First-principles data

| compound | space group | system | theory | result |
|---|---|---|---|---|
| Hf2CrN3 | Immm | -0.75% biaxial strain in the (001) plane | DFT-r2SCAN | first-shell Cr bond distance (max.) 2.223 angstrom; (001) out-of-plane strain 0.558 % |
| V3Cr2W7 | #71 | +3.6% biaxial strain in the (100) plane | DFT-r2SCAN | first-shell Cr bond distance (max.) 2.739 angstrom; (100) out-of-plane strain -3.467 % |
| CrAs2 | #12 | +4.5% uniaxial strain along [001] | DFT-r2SCAN | first-shell Cr bond distance (max.) 2.910 angstrom; avg. transverse strain ε_T -0.824 % |
| NbCrCo | #74 | at 6 GPa | DFT-r2SCAN | first-shell Cr bond distance (max.) 2.385 angstrom; relative volume change -2.289 % |
| Nb5Cr | Cmmm | - | DFT-r2SCAN | first-shell Cr bond distance (max.) 2.858 angstrom |
| CrAu5 | #65 | -0.75% biaxial strain in the (001) plane | DFT-r2SCAN | first-shell Cr bond distance (max.) 2.901 angstrom |